First-principles data

crystal  symmetry  case  theory  remark  result
AlGa3P3Sb  Amm2, No. 38  Zn atom occupying an Al lattice site (Zn_Al), on 1 of 4 sublattice sites  hybrid DFT (HSE06)  -  substitutional energy 0.92 eV
K2NiCl4 (potassium nickel chloride)  I4/mmm, No. 139  -  MACE-MPA-0 (machine-learned potential)  -  volume per atom 25.8 Å^3/atom
Cs3FH2  I4/mmm, No. 139  -  TM  -  directionally averaged hole effective mass (harmonic mean) 0.966 m₀
KCdBiCl6  P312  -  DFT (r2SCAN)  -  formation energy -1.50 eV atom⁻¹
Cu3ZnAl2  Imma  neutral Al-on-Zn antisite, 24-atom cell  r2SCAN+D3(BJ)  -  mean density of states in a window of roughly ±0.4 eV centred on E_F 0.190 states/eV per atom
Ga3Al4P7  R3  neutral Al interstitial, 28-atom cell, from the pure elements  SCAN  doubtful: it includes the strain energy of another functional's geometry  formation energy 4.38 eV
HSe2Y  P2_1/m, No. 11  two-dimensional crystal, 1 layer thick  N12-SX  -  calculated band gap E_g 2.77 eV
Mg2V2O7 (magnesium vanadium oxide)  C2/m, No. 12  (110) surface plane, 10.1 Å thick  MS1  -  ionisation energy 7.68 eV
GaNO2Zn2  Cmc2_1, No. 36  Ge atom occupying a Ga lattice site (Ge_Ga), on 1 of 6 sublattice sites  DFT (r2SCAN)  -  substitutional energy 1.53 eV
SrZn2Ge2 (strontium zinc germanide)  P4/nmm, No. 129  (100) surface plane, 6.5 Å thick  rev-vdW-DF2  doubtful: it includes the strain energy of another functional's geometry  surface energy γ 0.83 J/m^2
MgZn2S3 (magnesium zinc sulfide)  Cmc2_1, No. 36  (100) surface plane, 17.4 Å thick  DFT (PBEsol)  -  surface energy γ 0.48 J/m^2
KNOF2  Pnma  (100) surface, 3.4 Å film  hybrid DFT (HSE06)  -  calculated minimum direct band gap 5.520 eV